Relaxed structures from a DFT study of the gas-phase protolysis MoCl2F4 + HCl → MoCl3F3 + HF

They can include metastable forms and fragments. Learned potentials proposed many of the starting structures.

A free molecule (2 Cl, 4 F and 1 Mo atoms, singlet), relaxed in ωB97X-D3(BJ):
7
pbc="F F F"
Mo 0.031 -0.032 0.014
Cl 0.135 2.197 -0.196
Cl -2.093 -0.118 -0.699
F 1.763 -0.058 0.606
F 0.036 -1.852 0.216
F 0.647 -0.256 -1.685
F -0.519 0.121 1.743
